First-principles data

Within PBE+D3(BJ), TaSnS3Se (space group P3m1) (on the lattice of VSnS3Se) is found to have an electronic density of states near the Fermi level (within about 0.2 eV) of 0.344 states/eV per atom.
YScInN3 (space group Cmmm) was studied in SevenNet-0+D3(BJ) (machine-learned potential), where its compression modulus equals 185 GPa.